First-principles data

crystal	symmetry	system	functional	remark	result
amorphous In-Ga-Zn oxide (In:Ga:Zn = 1:4:1)	-	Ga atom (bonded to 5 O at 1.86 to 2.03 Å), defect-free, quenched sample 3	HSE06 on r2SCAN geometries	such values missed their lab check; a learned potential made the glass; the sign means little, as η is near 1	C_Q(⁷¹Ga) -9.5 MHz
bare Pt(111)	-	C atom (in C3H9Si; bonded to 3 H and Si; one of 3 alike) of the adsorbed product of the step SiHMe3 → SiMe3* + H*, coverage 0.94 per nm²	r2SCAN ΔSCF on r2SCAN+rVV10 geometries	not checked against measurements; the program warned about the relaxation's electronic state; the product may have lower forms	core-level C 1s binding-energy shift (relative to C bonded to 3 H and Si in gaseous SiHMe3, after adding the adsorbate-free surface's work function) -1.26 eV; initial-state part of the C 1s shift (relative to C bonded to 3 H and Si in gaseous SiHMe3, after adding the adsorbate-free surface's work function) 0.84 eV; final-state (screening) part of the C 1s shift (relative to C bonded to 3 H and Si in gaseous SiHMe3, after adding the adsorbate-free surface's work function) -2.10 eV
conversion of one Mo(CO)₆(g) with 3 H₂O(g) to Mo(s), releasing 3 CO₂(g), 3 CO(g) and 3 H₂(g)	-	-	r2SCAN+rVV10//rev-vdW-DF2	this method missed its lab check, putting depositions too far uphill	ΔE_rxn (electronic) 3.02 eV; free energy change of the reaction at 200 °C, 1 bar of each gas -0.50 eV; free energy change of the reaction at 300 °C, 1 bar of each gas -1.10 eV; free energy change of the reaction at 400 °C, 1 bar of each gas -1.69 eV
decomposition of SiH₃Cl* to SiH₂Cl* + H* on Co/Si-terminated CoSi(100) preloaded with 1.9 (EtCp)/nm²	-	1.56 nm² of surface per periodic cell	r2SCAN+rVV10//rev-vdW-DF2	the same calculation in rev-vdW-DF2 missed its lab check on clean surfaces' barriers; it may split as it lands; the slab's lower magnetic state isn't used	activation energy from the adsorbed reactant 0.51 eV
MgZnO₂ (Pmc21) with 12.5% of the Zn sites occupied by In (2.6×10²¹ cm⁻³)	-	periodically doped ordered alloy, neutral impurities, r2SCAN cell parameters from before doping, excluding SOC	r2SCAN meta-GGA	the same calculation in HSE06 missed its lab check	conduction-electron optical mass m_opt 0.623 mₑ; bare plasma energy 2.42 eV
Al₂Cu	I4/mcm	Ar on Al's site near Al on Cu's site	LAK + defect scattering theory	not checked against measurements	average residual resistivity per at.% over crystal directions, dilute limit 13.7 μΩ cm per at.%
the gas-phase ligand exchange MoBr4 + Al(CH3)3 → Mo(CH3)Br3 + Al(CH3)2Br	-	-	transition-state theory with Eckart tunneling on PBE0-D3(BJ)//ωB97X-D3(BJ) (ωB97X-V for some structures)	not checked against measurements; in ωB97M-V at 300 °C it's limited by collisions, so only an upper bound; one step's saddle wasn't found in DFT; overstated, as the saddle lies below the reactants	log10 k at 100 °C (high-pressure limit, k in cm³ molecule⁻¹ s⁻¹) -9.6; log10 k at 200 °C (high-pressure limit, k in cm³ molecule⁻¹ s⁻¹) -9.5; log10 k at 300 °C (high-pressure limit, k in cm³ molecule⁻¹ s⁻¹) -9.5; log10 k at 400 °C (high-pressure limit, k in cm³ molecule⁻¹ s⁻¹) -9.8
zinc-blende GaAs	F-43m	N on As's site next to Si on As's site, charge -1, Cs symmetry, local vibrational mode: the 2nd highest of 6	r2SCAN meta-GGA	-	mode kinetic energy fraction on the defect N 0.94; vibration angle of the defect's N atom from a ⟨110⟩ direction 0 °